Experimentally, unstrained HfO2 (monoclinic, P21/c) has a band gap of 5.8 eV. Within WC, rutile hafnium dioxide (+1% biaxial strain parallel to (001)) is found to have a theoretical band-gap energy of 3.86 eV.